First-principles data

Ba4O2Br6 (space group P6_3mc, No. 186) by an optimally tuned hybrid (PBE-based) -> tuned fraction of short-range exact exchange 31.8 %, ⟨r²⟩ − ⟨r⟩² of the Wannier function used for tuning 1.88 Å²
CdTc2O7S (space group P3m1) by an optimally tuned hybrid (PBE-based) -> tuned fraction of short-range exact exchange 33.1 %, ⟨r²⟩ − ⟨r⟩² of the Wannier function used for tuning 4.29 Å²